Computed values

Task: estimate the rVV10 result for an atomically thin sheet of BiSF [Pnma] (3 layers thick).
Answer: CBM depth below vacuum 4.34 eV

Q: What does LDA give for an atomically thin sheet of LaHBr2 [P63/mmc] (2 layers thick)?
A: The CBM depth below vacuum is 3.52 eV.

Task: estimate the r²SCAN result for the (010) face of Sr2SiO4 (strontium orthosilicate) [Fddd] (slab thickness = 10.2 Å).
Answer: CBM depth below vacuum 1.91 eV

Task: estimate the sX-LDA result for an atomically thin sheet of In2Sb4Te9 [Cm] (1L nanosheet) (remark: doubtful).
Answer: CBM depth below vacuum 4.79 eV

Q: What does r2SCAN+rVV10 give for the (110) surface of SnPtO4 [I41md] (11.6 Å film)?
A: The CBM depth below vacuum is 6.39 eV.

Q: What does r²SCAN give for the (100) surface of MgBeZn2O4 [I-42m] (8.8 Å film)?
A: The CBM depth below vacuum is 5.20 eV.

Task: estimate the mBEEF result for Ga2AlNAs2(010) [Cm] (slab thickness = 3.7 Å).
Answer: CBM depth below vacuum 3.50 eV

Task: estimate the r2SCAN+D4 result for the (010) surface of K2HSBr [P21/m] (7.2 Å film).
Answer: CBM depth below vacuum 1.33 eV

Task: estimate the HSEsol result for Pb6Se5Te(10-10) [P-3m1] (slab thickness = 11.3 Å).
Answer: CBM depth below vacuum 4.05 eV

Task: estimate the r2SCAN+D3(BJ)+SOC result for an atomically thin sheet of HfZrSnS6 [R3] (1L nanosheet).
Answer: CBM depth below vacuum 5.84 eV

Task: estimate the rMS-RPBEl result for the (11-20) surface of CsNaPH [P3m1] (5.1 Å film).
Answer: CBM depth below vacuum 1.10 eV

Task: estimate the r²SCAN result for a Br_S center in a sheet of Mo2SSe2Te (25% Br doping) (remark: doubtful).
Answer: CBM depth below vacuum 3.78 eV

Q: What does PBEsol give for BPSe4(100) [I-4] (slab thickness = 5.6 Å)?
A: The CBM depth below vacuum is 4.25 eV.

Task: estimate the HSE06+D3(BJ) result for an atomically thin sheet of PdF4 (palladium tetrafluoride) [Cmce] (3 layers thick) (remark: doubtful).
Answer: CBM depth below vacuum 9.86 eV

Q: What does vdW-DF-cx give for the (10-10) face of YSeF (yttrium fluoroselenide) [P63/mmc] (slab thickness = 10.5 Å)?
A: The CBM depth below vacuum is 4.13 eV.

Q: What does r2SCAN+rVV10 give for HgZn2Se2Te(11-20) [P3m1] (slab thickness = 6.3 Å)?
A: The CBM depth below vacuum is 4.01 eV.

Task: estimate the r2SCAN+rVV10 result for ordered Si0.5Ge0.25Sn0.25(010) [Fmm2] (H-passivated thin film, t = 14.5 Å).
Answer: CBM depth below vacuum 3.85 eV

Q: What does r²SCAN give for Mg2CdHgSe4(010) [Cm] (slab thickness = 6.4 Å)?
A: The CBM depth below vacuum is 3.82 eV.

Task: estimate the HISS result for YO2(010) [C2/m] (slab thickness = 9.3 Å).
Answer: CBM depth below vacuum 0.97 eV

Q: What does MS0 give for the (100) surface of PtSnS [Pca21] (12.2 Å film)?
A: The CBM depth below vacuum is 4.65 eV.

Task: estimate the HISS result for SrHOBr(11-20) [P63mc] (slab thickness = 4.1 Å).
Answer: CBM depth below vacuum 1.68 eV

Q: What does HISS give for a sheet of GeI2 [R-3m] (2 layers)?
A: The CBM depth below vacuum is 3.52 eV.

Task: estimate the r²SCAN result for Li2HCl(11-20) [R-3m] (slab thickness = 5.0 Å).
Answer: CBM depth below vacuum 1.33 eV

Q: What does HSEsol give for LiMgInO3(010) [Imm2] (slab thickness = 10.7 Å)?
A: The CBM depth below vacuum is 2.60 eV.